First-principles data

[r2SCAN-D4//ωB97X-D3(BJ)] gas-phase ligand exchange Ti(CH3)2Cp2 + AlCl3 → Ti(CH3)2CpCl + AlCpCl2 (remark: not checked against measurements; a lower saddle may exist): enthalpy change at 298 K from the separated reactants to the singlet activated complex of step 2 of 2 = 15.4 kJ mol⁻¹